Simulation summary

* CdSb4O9 (space group No. 13), temperature: 300: Boltzmann equation in PET-MAD, on a structure that the potential relaxed and DFT didn't direction-averaged lattice thermal conductivity at room temperature from the phonon BTE with a machine-learning interatomic potential 2.74 W m⁻¹ K⁻¹, lattice thermal conductivity along the most conductive direction at room temperature from the Boltzmann transport equation with a machine-learned potential 3.43 W m⁻¹ K⁻¹, lattice thermal conductivity along the least conductive direction at room temperature (BTE, machine-learned potential) 2.07 W m⁻¹ K⁻¹, MLIP-based Boltzmann-transport lattice thermal conductivity anisotropy (highest/lowest direction) at room temperature 1.65, average lattice thermal conductivity without isotope scattering at room temperature from the Boltzmann transport equation with a machine-learned interatomic potential 2.74 W m⁻¹ K⁻¹, average phonon broadening relative to mode frequency at room temperature from the BTE with a machine-learning force field 2.64 %
* ordered Sr0.5Ca0.5O2 (space group No. 5): r2SCAN BTE-calculated LTC along the a axis at room temperature using r2SCAN 5.84 W m⁻¹ K⁻¹, BTE-calculated b-direction phonon thermal conductivity κph at room temperature in r2SCAN 5.52 W m⁻¹ K⁻¹, lattice contribution to the c-axis thermal conductivity at room temperature from Boltzmann transport theory at the r2SCAN level 4.95 W m⁻¹ K⁻¹, MFP below which phonons contribute 50% of κ_lat at room temperature (r²SCAN, BTE) 20.4 nm, directionally averaged lattice thermal conductivity κl at room temperature for a monoisotopic composition (Peierls–Boltzmann equation, r2SCAN) 5.52 W m⁻¹ K⁻¹, four-phonon contribution to the total scattering rate of heat-carrying phonons at room temperature (BTE, r2SCAN) 12.3 %
* Lu3Sb2S (space group No. 164): r2SCAN G 49 GPa, E 121 GPa
* Y3InS6 (space group R3): r2SCAN average volume per atom 24.6 Å³ per atom